- cubic CsSnBr₃: GW (G₀W₀@PBE) calculated energy band gap 1.0 eV
- FeZn (space group Pm-3m): r2SCAN meta-GGA (remark: doubtful) volume 13 Å^3/atom
- ordered NaTa₀.₅Nb₀.₅O₃ (space group R3, rhombohedral), +1.5% (0001) biaxial strain: PET-OMat-S (machine-learned potential) volume 14 Å^3/atom
- WReS₄ (space group R3m, rhombohedral), at a pressure of 1.5 GPa: PBE+D3(BJ) mean density of states in a window of roughly ±0.2 eV centred on EF 0.621 states/eV per atom
- Li₆SnWS₈ (space group P4̄2m, tetragonal): DFT (PBEsol) volume 27 Å^3/atom
- ZrS2 (space group P63mc): r²SCAN+D3(BJ) electron effective mass 0.71 m_e
- WSSe (space group P3̄m1, trigonal), uniaxially strained by -2.4% along [11̄00]: PBE+D3(BJ) volume 18 Å^3/atom
- Ta₂NbMoCo₈ (space group P3m1, trigonal), uniaxially strained by -1.6% along [0001]: DFT (PBE) volume 13 Å^3/atom
- Hf2TiS6 (space group C2/m), +2% biaxial strain in the (001) plane: PBE+D3(BJ) (remark: doubtful) electron effective mass 0.77 m_e
- GaS (space group R3̄m, rhombohedral): DFT-LDA direction-averaged hole mass mh (harmonic mean) 0.359 m_e
- KI (space group Pm3̄m, cubic): r2SCAN meta-GGA calculated smallest valence-to-conduction band gap at the same k-point 4.403 eV; vs measured: KI (Fm-3m): band gap = 6.3 eV
- PtZn (space group P6₃/mmc, hexagonal): DFT (PBEsol) calculated energy band gap 0.0 eV
- InBNAs (space group P6̄m2, hexagonal), at a pressure of 0.5 GPa: r²SCAN+D3(BJ) calculated energy band gap 0.0 eV
- ordered In₀.₇₅Ga₀.₂₅Sb (space group R3m, rhombohedral): PET-OMat-S (machine-learned potential) volume 35 Å^3/atom
- Cs₂CuScBr₆ (space group P4/mmm, tetragonal): PET-OMAD-S (machine-learned potential) compression modulus 20 GPa
- chalcostibite-type CuSbSe₂, (010)-plane biaxial strain: -3%, cell clamped out of plane: PW91 calculated smallest valence-to-conduction band gap at the same k-point 0.623 eV